First-principles data

crystal; symmetry; functional; remark; result
AlCoMg₂; P6₃/mmc; PET-OMat-S (machine-learned potential); -; "shear modulus (Hill average) 35.02 GPa; Young's modulus (Hill average) 90.31 GPa; elastic constant C11 128.8 GPa; elastic constant C12 67.76 GPa; elastic constant C13 51.84 GPa; elastic constant C33 76.14 GPa"
Al8P3Sb5; P3m1; PET-OMAD-S (machine-learned potential); -; "shear modulus (Hill average) 28.92 GPa; Young's modulus (Hill average) 74.78 GPa; elastic constant C11 98.01 GPa; elastic constant C12 43.18 GPa; elastic constant C13 35.11 GPa; elastic constant C33 119.7 GPa"
C₃Ge₃Si₄; R3m; PET-OMat-S (machine-learned potential); -; "shear modulus (Hill average) 59.18 GPa; Young's modulus (Hill average) 149.8 GPa; elastic constant C11 169.8 GPa; elastic constant C12 43.40 GPa; elastic constant C13 77.98 GPa; elastic constant C33 258.9 GPa"
Ag₄Fr₃Rb; Pmmm; PET-MAD-S 1.6 (machine-learned potential); -; "shear modulus (Hill average) 5.64 GPa; Young's modulus (Hill average) 14.98 GPa; Poisson's ratio (Hill average) 0.327; longitudinal speed of sound in a polycrystal 1.981 km/s; transverse speed of sound in a polycrystal 1.005 km/s; elastic Debye temperature 94.94 K"
CoNi7; P-6m2; PET-OMat-S (machine-learned potential); -; "shear modulus (Hill average) 82.70 GPa; Young's modulus (Hill average) 217.7 GPa; elastic constant C11 326.8 GPa; elastic constant C12 145.7 GPa; elastic constant C13 118.0 GPa; elastic constant C33 358.9 GPa"
Cu₃O₄Sn; Pc; MACE-MPA-0 (machine-learned potential); doubtful: it relaxed to a cell whose proportions differ from the given one's by over 8%; "shear modulus (Hill average) 19.44 GPa; Young's modulus (Hill average) 53.15 GPa; highest zone-centre vibration of the computed cell 533.4 cm⁻¹; energy relative to the I-42m order 22.20 meV/atom; Poisson's ratio (Hill average) 0.367; longitudinal speed of sound in a polycrystal 3.926 km/s"
Mn5Al; Cmmm; PET-OMat-S (machine-learned potential); -; "shear modulus (Hill average) 75.99 GPa; Young's modulus (Hill average) 191.3 GPa; Poisson's ratio (Hill average) 0.259; longitudinal speed of sound in a polycrystal 5.648 km/s; transverse speed of sound in a polycrystal 3.222 km/s; elastic Debye temperature 473.6 K"
CaHfN₂; P4/nmm; PET-OMat-S (machine-learned potential); -; "shear modulus (Hill average) 29.89 GPa; Young's modulus (Hill average) 82.56 GPa; elastic constant C11 133.3 GPa; elastic constant C12 122.7 GPa; elastic constant C13 85.67 GPa; elastic constant C33 185.7 GPa"
HfNV₂; Cmmm; SevenNet-l3i5 (machine-learned potential); doubtful: the cell is unstable against strain in DFT; "shear modulus (Hill average) 58.14 GPa; Young's modulus (Hill average) 155.5 GPa; Poisson's ratio (Hill average) 0.337; longitudinal speed of sound in a polycrystal 5.080 km/s; transverse speed of sound in a polycrystal 2.517 km/s; elastic Debye temperature 354.8 K"
AgAs₂Na₅; R3̄m; PET-OMat-S+D3(BJ) (machine-learned potential); -; "shear modulus (Hill average) 13.43 GPa; Young's modulus (Hill average) 35.09 GPa; elastic constant C11 53.33 GPa; elastic constant C12 25.84 GPa; elastic constant C13 10.06 GPa; elastic constant C33 72.61 GPa"
Mo₅Ta₂; R3̄m; PET-OMat-S (machine-learned potential); -; "shear modulus (Hill average) 97.12 GPa; Young's modulus (Hill average) 256.4 GPa; elastic constant C11 359.7 GPa; elastic constant C12 170.2 GPa; elastic constant C13 183.2 GPa; elastic constant C33 342.9 GPa"
AsLaSeSr; C2; PET-MAD-S 1.6+D3(BJ) (machine-learned potential); -; "shear modulus (Hill average) 35.48 GPa; Young's modulus (Hill average) 86.72 GPa; highest zone-centre vibration of the computed cell 171.8 cm⁻¹; energy relative to the R3m order 10.05 meV/atom; Poisson's ratio (Hill average) 0.222; longitudinal speed of sound in a polycrystal 4.327 km/s"